When ordered ZrI$_{0.5}$Br$_{1.5}$ in Cm is calculated with HSE06 hybrid DFT, the calculated band gap is 0.9 eV.

We ran r2SCAN meta-GGA on CuCrO(PO$_{4}$) in C2/c and found that its calculated band gap is 0.8 eV.

When AgBI$_{4}$ in I222 is calculated with HSE06 hybrid DFT, the calculated band gap is 3.2 eV.

We ran rev-vdW-DF2 on LiHfPtIn in F-43m and found that its calculated band gap is 1.1 eV.